{"formula": "La₃CuGeS₇", "sg": "No. 173", "xc": "r²SCAN", "maximum polar-mode LO frequency ωLO [cm^-1]": 429}
{"formula": "orthorhombic RuTe₂", "xc": "r²SCAN", "maximum polar-mode LO frequency ωLO [cm^-1]": 267}
{"formula": "calcium zirconium molybdenum oxide Ca₂ZrMoO₆", "sg": "No. 14", "xc": "r²SCAN+U and HSE06", "maximum polar-mode LO frequency ωLO [cm^-1]": 746}
{"formula": "beta-V₂O₅", "xc": "r²SCAN and r²SCAN+rVV10", "maximum polar-mode LO frequency ωLO [cm^-1]": 1123}
{"formula": "InAsO₃", "sg": "No. 160", "xc": "r²SCAN", "maximum polar-mode LO frequency ωLO [cm^-1]": 759}
{"formula": "Mg₂(SeO₃)F₂", "sg": "No. 62", "xc": "r²SCAN", "maximum polar-mode LO frequency ωLO [cm^-1]": 866}
{"formula": "α-CrO(OH)", "sg": "No. 160", "xc": "r²SCAN+U+rVV10 and HSE06", "maximum polar-mode LO frequency ωLO [cm^-1]": 2645}
{"formula": "SnSbO₄", "sg": "No. 65", "xc": "r²SCAN", "maximum polar-mode LO frequency ωLO [cm^-1]": 710}